First-principles data

CCSD(T)//PBE0-D3(BJ) predicts that the gas-phase reaction SnMe3(CH2tBu) → SnMe3 + CH2tBu has a bond dissociation enthalpy at 298 K of 287.1 kJ/mol.